Calculated properties

3R-NbSe$_{2}$, Bi-for-Se substitution (site 1 of 2), 1/32 substitution; r2SCAN+D3(BJ) (remark: doubtful: the cells may differ in a second way, such as a distortion that only some of them made, so their differences needn't come from the stated change); near-Fermi-level density of states (DOS, window half-width ≈ 0.4 eV): 0.598 states/eV per atom
Au$_{2}$Cu$_{3}$InSn$_{6}$ [R$\bar{3}$], (11$\bar{2}$0) slab, film 11.2 angstroms in thickness; GGA-PBEsol; work function Φ: 4.25 eV
LuH$_{2}$O$_{2}$Cl [Pnma], N-for-O substitution (site 2 of 2), doped with 12.5% nitrogen; r2SCAN+D3(BJ); computed max. energy gap near E$_{F}$: 2.956 eV; computed electronic gap between occupied and empty levels: 1.284 eV
BaWFeP$_{2}$ [I$\bar{4}$m2], (100) slab, film 3.8 angstroms in thickness; vdW-DF2; largest on-site spin moment: 1.966 μ_B
CaAu$_{2}$Si$_{2}$ [I4/mmm], (100) slab, film 8.6 angstroms in thickness; TM; near-Fermi-level density of states (DOS, window half-width ≈ 0.2 eV): 0.329 states/eV per atom
LiSnBr$_{3}$ [P2$_{1}$/m], (010) slab, film 4.3 angstroms in thickness; HISS; computed lowest direct band-gap energy E$_{dir}$: 4.577 eV
C11b Cr$_{2}$Al [I4/mmm], Zr-for-Cr substitution, 1/18 substitution; AM05; near-Fermi-level density of states (DOS, window half-width ≈ 0.4 eV): 0.820 states/eV per atom
GaAlB2N4 [P3m1], Ge substituting for Ga (site 1 of 2), 25% Ge; HISS; computed max. energy gap near E$_{F}$: 1.148 eV; computed electronic gap between occupied and empty levels: 1.107 eV; M$_{tot}$ per cell: 1 μ_B; largest on-site spin moment: 0.211 μ_B